First-principles data

La4Si2O7S3 in I41/amd, neutral O vacancy, site 8e at 0 0.25 0.14, O-rich | r2SCAN meta-GGA | formation energy 5.89 eV
chalcopyrite MgGeAs2, Ge-on-Mg antisite (Ge_Mg) | HSE06 hybrid DFT | zero-phonon line for hole capture in charge state +1 0.87 eV | reorganisation energy λ for hole capture by a centre of charge +1 0.25 eV | mean phonon energy of the q → q + 1 hole-capture transition with q = +1 22 meV | HR factor S, lower limit (h⁺ capture, charge state +1) 11.6 | classical energy barrier for hole capture by multiphonon emission at charge +1 0.37 eV | luminescence band maximum for radiative capture of a hole by the defect with charge +1 0.61 eV
Cu2ZnGeTe2S2 in Fmm2, (001) surface, ending in half a plane of Cu over 2 S and, on the other side, ending in half a plane of Cu over 2 Te | r2SCAN meta-GGA | surface energy averaged over both terminations 0.44 J/m^2 | mean tensile surface stress averaged over in-plane directions -0.5 N/m
monoclinic CuSmS2(010) surface in P2_1/c, top layer Sm, then S, from the bulk band edges | r2SCAN meta-GGA (remark: 4f levels left out) | ionization potential (IP) 3.47 eV
wurtzite ZnO in P6_3mc, P interstitial (P_i) | r2SCAN with HSE06 band edges (remark: further charges may be stable) | (0/1+) defect level below the bottom of the conduction band 0.03 eV
triclinic K3Ge(OH)S3·H2O in P-1, S-on-Ge antisite (S_Ge), in equilibrium with the phases into which the crystal would decompose | r2SCAN with HSE06 band edges (remark: further charges may be stable) | defect formation enthalpy with the Fermi energy at midgap 3.51 eV
monoclinic Sc4PSe2S(10-1) surface in P2/m, top layer Sc, then SeS | r2SCAN meta-GGA | WF 2.76 eV
NiCu3 in Pm-3m, neutral Cu vacancy, Cu-rich | r2SCAN meta-GGA | defect formation energy (no ionic relaxation) 1.52 eV | change in total magnetization 0.0 Bohr magnetons